DFT results

PBEsol gives PdCo2Sn2 [Pmma] an E_f of -0.26 eV atom⁻¹.
MS1 predicts that trigonal KAg3CdC6N6 [P312] (biaxially strained by +1.5% in the (0001) plane, cell otherwise fixed) has a conduction-band effective mass of 0.64 m_e.
HSE06 gives MnFe8Pt3Pd4 [P4mm] a calculated VBM–CBM gap of 0.00 eV.
LDA predicts that Mg2ZnO3 [I4/mmm] (+1% biaxial strain in the (100) plane, other dimensions held) has an elastic strain energy of 2.447 meV per atom and a mean in-plane stress σ_∥ (positive = tensile) of 4.125 GPa.
PBEsol gives tetragonal IrCo [I4_1/amd] a volume of 12.2 Å³/atom.
HSE12s predicts that orthorhombic NbV2W9 [Immm] has a volume of 15.4 Å³/atom.
LDA predicts that tetragonal Au3Ag4 [I4/mmm] has a density of states within about 0.2 eV of the Fermi energy of 0.272 states/eV per atom.
PBEsol predicts that tetragonal Sc3Au4 [I4/mmm] (same cell size and shape as Sc3Cu4) has a compression modulus of 198 GPa.
r2SCAN predicts that rhombohedral CdMn3Se2Te2 [R3m] (1.5 GPa) (remark: not the ground state) has a maximum spin magnetic moment on a single atom of 4.442 Bohr magnetons.
PBEsol predicts that orthorhombic Sc2LiAgS4 [Ima2] has a hole effective mass (harmonic mean over directions) of 0.618 m_e.
SevenNet-0 (machine-learned potential) predicts that TiNiCu4Al2 [Pmmm] (remark: doubtful: it relaxed to a cell whose proportions differ from the given one's by over 8%) has an E_f of -0.25 eV atom⁻¹.
PBEsol gives Ba5Hf4Te13 [I4/mmm] a density of states within about 0.4 eV of the Fermi energy of 0.192 states/eV per atom.